formula  symmetry  method  result
Pb3O(OH)2I2  No. 12  r2SCAN shifted to the HSE06 gap with spin–orbit coupling  refractive index extrapolated to infinite wavelength 2.25; ε_inf 5.05; refractive index at 589 nm 2.41; Δn (long-wavelength limit) 0.291; birefringence at 589 nm 0.408; Abbe number Vd 9.3
Zr4TiAl3  No. 51  r²SCAN  average Bader volume of Zr 18.8 Å³; average Bader volume of Ti 15.8 Å³; average Bader volume of Al 22.1 Å³
Mg2ZnSi  No. 38  r²SCAN  average Bader volume of Mg 7.0 Å³; average Bader volume of Zn 27.9 Å³; average Bader volume of Si 32.9 Å³
Zn2Ni3SbO8  No. 166  r2SCAN+U  bulk modulus 173 GPa
Cu3TiTe3Se  R3m  r2SCAN+rVV10  average Bader volume of Cu 15.8 Å³; average Bader volume of Ti 10.8 Å³; average Bader volume of Te 35.4 Å³; average Bader volume of Se 29.6 Å³
TaZnAl  Amm2  r²SCAN  mean imaginary part of the interband dielectric function from 800 to 2500 nm 36
MgIn  P4/mmm  r²SCAN  modulus of elasticity in shear 19.2 GPa; Young's modulus 50.8 GPa; Poisson ratio 0.32; ρ_calc 5.09 g/cm³; bulk modulus (K) 47.3 GPa; universal anisotropic index 0.47
LaAu2(SO4)4  C2/m  r²SCAN  CBM effective mass 10.00 m_e
C18H30N12NiO8S6  No. 2  r2SCAN+rVV10 shifted to the HSE06 gap  E_onset (direct absorption, α = 1/μm) 3.47 eV; calculated offset of the absorption onset above the band gap 0.01 eV; E_onset (direct absorption, α = 10/μm) 4.17 eV; α_direct at λ = 589 nm 0.00 per μm; maximum theoretical PV efficiency for a 0.5-micrometer-thick absorber (direct absorption only) 0.7 %
Cs2NaLuAt6  Fm-3m  r2SCAN with spin–orbit coupling  spin-splitting energy ΔE (VB) 0.00 meV; valence-band spin-splitting coefficient α 0.00 eV Å; conduction band spin-splitting energy 0.00 meV; conduction band spin splitting parameter αc 0.00 eV Å
AgPdSnS4  No. 74  r²SCAN  tin 5p occupation number per atom 1.9; sulfur 3p occupation number per atom 4.6; centroid of the occupied S 3p PDOS (EF = 0) -3.89 eV
K3Li3MgBr8  No. 166  r2SCAN+rVV10  nearest-neighbour Mg–Br distance 2.71 Å; nearest-neighbour Li–Br distance 2.77 Å; nearest-neighbour K–Br distance 3.20 Å
Ca3Cu2O4Br2  No. 139  HSE06  size of the largest magnetic moment inside any copper atomic sphere 0.66 μ_B
BaWN3  No. 3  r2SCAN with spin–orbit coupling  spin-splitting energy ΔE (VB) 6 meV; valence-band spin-splitting coefficient α 0.16 eV Å; conduction band spin-splitting energy 13 meV; conduction band spin splitting parameter αc 0.29 eV Å
Y2CuN  Cmcm  r²SCAN  ωp 2.50 eV; √⟨v_F²⟩ 3.09 ×10⁵ m/s; electrical resistivity times electron MFP 27.5 ×10⁻¹⁶ Ω m²; lowest plasma frequency ωp 1.74 eV; maximum Drude plasma frequency 3.02 eV; ρ × λ (best axis) 17.8 ×10⁻¹⁶ Ω m²
Na6MgF8  Fm-3m  r²SCAN  main component Vzz of the EFG tensor at Na 0.67 ×10²¹ V/m²; asymmetry parameter η of the Na EFG tensor 0.62; absolute value of the nuclear quadrupole coupling constant of sodium 1.68 MHz; highest-frequency Na NQR line 0.893 MHz; main component Vzz of the EFG tensor at Mg 0.00 ×10²¹ V/m²
C11H7N  P21  r2SCAN+rVV10  heat of formation 0.06 eV atom⁻¹
Sc6SbAs2P3  No. 12  r²SCAN  nearest-neighbour Sc–P distance 2.62 Å; nearest-neighbour Sc–As distance 2.73 Å; nearest-neighbour Sc–Sb distance 2.85 Å
ThCr2Si2-type TlCo2S2  No. 139  r²SCAN  thallium 6s occupation number per atom 1.8; centroid of the occupied Tl 6s PDOS (EF = 0) -5.32 eV; thallium 6p occupation number per atom 1.0; cobalt 3d occupation number per atom 7.6; centroid of the occupied Co 3d PDOS (EF = 0) -2.59 eV; sulfur 3p occupation number per atom 4.8
Ti3MnIr4  P4/mmm  r²SCAN  partial DOS of Ti 3d states at EF per eV and Ti atom 0.98; partial DOS of Mn 3d states at EF per eV and Mn atom 0.19; partial DOS of Ir 5d states at EF per eV and Ir atom 0.45
Hf4AlGeC2  No. 187  r²SCAN  hyperbolic bandwidth 0.00 eV; mean imaginary part of the interband dielectric function from 800 to 2500 nm 27
TiNi6Al3  No. 11  r²SCAN  ωp 2.61 eV; √⟨v_F²⟩ 2.25 ×10⁵ m/s; electrical resistivity times electron MFP 18.5 ×10⁻¹⁶ Ω m²; lowest plasma frequency ωp 1.99 eV; maximum Drude plasma frequency 2.93 eV; ρ × λ (best axis) 14.7 ×10⁻¹⁶ Ω m²
DyFe4Al8  No. 139  r²SCAN  heat of formation -0.38 eV atom⁻¹
FeCu4ZnAl2  P4/mmm  r²SCAN  main component Vzz of the EFG tensor at Zn 0.97 ×10²¹ V/m²; asymmetry parameter η of the Zn EFG tensor 0.00; absolute value of the nuclear quadrupole coupling constant of zinc 2.86 MHz; highest-frequency Zn NQR line 0.859 MHz
LaMg2PtSi  No. 107  r²SCAN  silicon 3p occupation number per atom 3.6; centroid of the occupied Si 3p PDOS (EF = 0) -2.22 eV
CaVF6  P-1  HSE06  calculated smallest direct gap 3.37 eV
Ca3Pt2In  No. 71  r²SCAN  platinum 5d occupation number per atom 9.4; centroid of the occupied Pt 5d PDOS (EF = 0) -2.85 eV; indium 5s occupation number per atom 1.6; centroid of the occupied In 5s PDOS (EF = 0) -5.53 eV; indium 5p occupation number per atom 2.6; centroid of the occupied In 5p PDOS (EF = 0) -2.42 eV
CuTaF6  No. 148  r²SCAN  elastic stiffness constant C11 24.6 GPa; elastic stiffness constant C12 4.8 GPa; elastic stiffness constant C13 15.0 GPa; elastic stiffness constant C33 38.4 GPa; elastic stiffness constant C44 11.9 GPa; elastic stiffness constant C14 -5.2 GPa
Ag2OF3  No. 2  HSE06  calculated band gap 1.80 eV
Na3Ce2AcTe6  No. 12  HSE06  calculated smallest direct gap 2.46 eV
Gd4MgIr  No. 216  r²SCAN  nearest-neighbour Gd–Ir distance 2.84 Å; Mg–Mg nearest-neighbor distance 3.10 Å; nearest-neighbour Gd–Mg distance 3.36 Å
CaCu2Ge2  I4/mmm  r²SCAN  ωp 6.01 eV; √⟨v_F²⟩ 8.99 ×10⁵ m/s; electrical resistivity times electron MFP 12.4 ×10⁻¹⁶ Ω m²; lowest plasma frequency ωp 5.47 eV; maximum Drude plasma frequency 6.97 eV; ρ × λ (best axis) 9.60 ×10⁻¹⁶ Ω m²